Computed values

We ran ωB97M-V/SMD//B3LYP-D4 with no outer waters on the aqueous [HfCl$_3$(OH)$_3$]²⁻ ion (octahedral, S = 0) and found that its lowest Wiberg bond order from Hf to Cl is 0.56, its highest Wiberg bond order from Hf to Cl is 0.57 and its Wiberg bond order from Hf to hydroxide is 0.77.